compound; functional; remark; activation barrier from the adsorbed reactant [eV]
reaction Al(N(CH3)2)(CH3)* → Al(CH3)* + N(CH3)2* on Mo(110); rev-vdW-DF2; this method missed its lab check; 0.29
the reaction cyclo[CCH(O)CH2CH2CHCH]* → cyclo[CCH(O)CH2CHCHCH]* + H* on Ru(10-11); RPBE//rev-vdW-DF2; -; 0.40